bare Ru(0001) surface, surface Ru atom (bonded to 9 Ru, and to Cl of the adsorbate; level with the adsorbate-free surface's top heavy atom; one of 2 alike) beside intact adsorbed SiMeCl3, coverage 0.99 per nm² by r2SCAN ΔSCF on r2SCAN+rVV10 geometries (remark: its lab check passed, but had no case like this; at best metastable, as a reacted form is lower) → core-level Ru 3d5/2 binding energy (from the Fermi level, calibrated to one measured line) 279.69 eV, core-level Ru 3d5/2 binding-energy shift (relative to the substrate's own line) -0.31 eV, initial-state part of the Ru 3d5/2 shift (relative to the substrate's own line) -0.25 eV, final-state (screening) part of the Ru 3d5/2 shift (relative to the substrate's own line) -0.06 eV